First-principles data

With r²SCAN+U shifted to the HSE06 gap, we obtain for the barium lanthanum chromium oxide Ba2LaCrO6 (C2/m) a computed onset energy in excess of the band gap E_g of 0.06 eV, a photon energy at which the direct absorption coefficient reaches 10 μm⁻¹ of 2.27 eV, a linear absorption coefficient (direct transitions, 589 nm) of 1.8 per μm and a photovoltaic efficiency limit of a 0.5 μm film from direct optical transitions of 24.2 %.
With r²SCAN+U+rVV10 shifted to the HSE06 gap, we obtain for the cesium manganese bromide Cs3MnBr7 (P4/mbm) a computed onset energy in excess of the band gap E_g of 0.10 eV, a photon energy at which the direct absorption coefficient reaches 10 μm⁻¹ of 1.42 eV, a linear absorption coefficient (direct transitions, 589 nm) of 25 per μm and a photovoltaic efficiency limit of a 0.5 μm film from direct optical transitions of 28.9 %.
Calculations on the rubidium cerium mercury selenide RbCeHgSe3 (Cmcm) with r²SCAN+rVV10 shifted to the HSE06 gap yield a computed onset energy in excess of the band gap E_g of 0.62 eV, a photon energy at which the direct absorption coefficient reaches 10 μm⁻¹ of 4.09 eV, a linear absorption coefficient (direct transitions, 589 nm) of 0.00 per μm and a photovoltaic efficiency limit of a 0.5 μm film from direct optical transitions of 2.3 %.
With r²SCAN shifted to the HSE06 gap, we obtain for the strontium rhodium neptunium oxide SrRhNpO6 (P-31c) a computed onset energy in excess of the band gap E_g of 0.00 eV, a photon energy at which the direct absorption coefficient reaches 10 μm⁻¹ of 2.08 eV, a linear absorption coefficient (direct transitions, 589 nm) of 12 per μm and a photovoltaic efficiency limit of a 0.5 μm film from direct optical transitions of 25.3 %.
With r²SCAN shifted to the HSE06 gap, we obtain for VLiSeS (P63mc) a computed onset energy in excess of the band gap E_g of 0.18 eV, a photon energy at which the direct absorption coefficient reaches 10 μm⁻¹ of 1.58 eV and a photovoltaic efficiency limit of a 0.5 μm film from direct optical transitions of 26.8 %.
Calculations on the rubidium molybdenum chloride RbMoCl6 (C2/c) with r²SCAN+U+rVV10 shifted to the HSE06 gap yield a computed onset energy in excess of the band gap E_g of 0.23 eV, a photon energy at which the direct absorption coefficient reaches 10 μm⁻¹ of 2.10 eV, a linear absorption coefficient (direct transitions, 589 nm) of 10 per μm and a photovoltaic efficiency limit of a 0.5 μm film from direct optical transitions of 25.6 %.
With r²SCAN+rVV10 shifted to the HSE06 gap, we obtain for Ga4GeSb2Se (I-42m) a computed onset energy in excess of the band gap E_g of 0.08 eV, a photon energy at which the direct absorption coefficient reaches 10 μm⁻¹ of 1.92 eV, a linear absorption coefficient (direct transitions, 589 nm) of 23 per μm and a photovoltaic efficiency limit of a 0.5 μm film from direct optical transitions of 22.0 %.
Calculations on CeK2Sb2S6 (C2/m) with r²SCAN+rVV10 shifted to the HSE06 gap yield a computed onset energy in excess of the band gap E_g of 0.39 eV, a photon energy at which the direct absorption coefficient reaches 10 μm⁻¹ of 2.05 eV, a linear absorption coefficient (direct transitions, 589 nm) of 13 per μm and a photovoltaic efficiency limit of a 0.5 μm film from direct optical transitions of 18.9 %.